Hg7Se3Te4 (Cm), Hg-site Li (LiHg) (site 6 of 7), 1 in 21; WC (remark: doubtful: it includes the strain energy of another functional's geometry); energy of substitution -0.94 eV
N2TaZr3 (Cmcm); r²SCAN+D3(BJ)-ATM; mean atomic volume 15.2 Å3/atom